First-principles data

Calculations on Cu_Si in diamond cubic Si (charge -2, spin 1/2, about Cs symmetry, nucleus: Si with 4 Si at 2.36 to 2.37 Å, 2.37 Å from the atom with the most spin, mean of 2 alike) with PBEsol on HSE06 geometries yield a net spin within the atom's Voronoi cell of 0.029 electrons.
With RPBE//rev-vdW-DF2, we obtain for atomic fluorine adsorbed on Al-terminated RuAl(100) (remark: the same calculation in rev-vdW-DF2 missed its lab check on binding energies) a Gibbs adsorption energy within the harmonic approximation at 200 °C and 10 Pa of -4.56 eV, a Gibbs adsorption energy within the harmonic approximation at 300 °C and 10 Pa of -4.36 eV and a Gibbs adsorption energy within the harmonic approximation at 400 °C and 10 Pa of -4.16 eV.